tetragonal zirconium silicon selenide in P4/nmm, No. 129, (100)-oriented surface, 9.0 Å thick layer
functional: DFT-r2SCAN
average nearest-neighbor distance ⟨dNN⟩: 2.650 angstrom
slab thickness d between the centres of the outermost atoms: 7.538 angstrom
smallest interatomic separation: 2.475 angstrom

monoclinic BiGeSbTe₄ in Cm, No. 8, sheet, 1 monolayer
functional: rev-vdW-DF2
average nearest-neighbor distance ⟨dNN⟩: 2.972 angstrom
height difference Δz between the highest and lowest atoms: 11.29 angstrom
lattice parameter a: 4.278 angstrom
lattice constant b: 7.406 angstrom

ferroelectric lithium metatantalate, (112̄0)-oriented surface, 7.7 Å thick layer
functional: DFT-PBEsol
average nearest-neighbor distance ⟨dNN⟩: 1.899 angstrom
slab thickness d between the centres of the outermost atoms: 7.650 angstrom
smallest interatomic separation: 1.786 angstrom

Si2CGe in P3m1, (11-20) surface, 5.2 Å film
functional: DFT-PBE
average nearest-neighbor distance ⟨dNN⟩: 2.003 angstrom
slab thickness d between the centres of the outermost atoms: 4.649 angstrom
smallest interatomic separation: 1.799 angstrom

Zr2Si in I4/mcm, (100) surface, 13.1 Å film
functional: DFT-PBEsol
average nearest-neighbor distance ⟨dNN⟩: 2.717 angstrom
slab thickness d between the centres of the outermost atoms: 11.64 angstrom
smallest interatomic separation: 2.631 angstrom

NiCu3 in Pmmm, (110) surface, 6.1 Å film
functional: DFT-PBEsol
average nearest-neighbor distance ⟨dNN⟩: 2.467 angstrom
slab thickness d between the centres of the outermost atoms: 4.134 angstrom
smallest interatomic separation: 2.424 angstrom

hcp technetium, (101̄0)-oriented surface, 9.4 Å thick layer
functional: DFT-PBEsol
average nearest-neighbor distance ⟨dNN⟩: 2.642 angstrom
slab thickness d between the centres of the outermost atoms: 7.639 angstrom
smallest interatomic separation: 2.613 angstrom

tetragonal ordered InTe₀.₅Se₀.₅ in P4/mmm, No. 123, (110)-oriented surface, 6.1 Å thick layer
functional: DFT-PBE
average nearest-neighbor distance ⟨dNN⟩: 2.921 angstrom
slab thickness d between the centres of the outermost atoms: 3.567 angstrom
smallest interatomic separation: 2.759 angstrom

monoclinic Cu₂IN in C2, No. 5, (100)-oriented surface, 9.4 Å thick layer
functional: DFT-PBEsol
average nearest-neighbor distance ⟨dNN⟩: 1.983 angstrom
slab thickness d between the centres of the outermost atoms: 8.935 angstrom
smallest interatomic separation: 1.786 angstrom

tetragonal CO₂V₂ in I4̄m2, No. 119, sheet, 2-layer
functional: PBE+D3(BJ)
average nearest-neighbor distance ⟨dNN⟩: 1.818 angstrom
height difference Δz between the highest and lowest atoms: 10.52 angstrom
mean layer spacing: 6.316 angstrom

hexagonal GaIn₂O₆Sc in P6̄m2, No. 187, (112̄0)-oriented surface, 3.4 Å thick layer
functional: DFT-PBE
average nearest-neighbor distance ⟨dNN⟩: 1.970 angstrom
slab thickness d between the centres of the outermost atoms: 2.106 angstrom
smallest interatomic separation: 1.829 angstrom

marcasite-type iron diselenide in Pnnm, No. 58, (100)-oriented surface, 7.1 Å thick layer
functional: DFT-r2SCAN
remark: doubtful
average nearest-neighbor distance ⟨dNN⟩: 2.270 angstrom
slab thickness d between the centres of the outermost atoms: 6.850 angstrom
smallest interatomic separation: 2.225 angstrom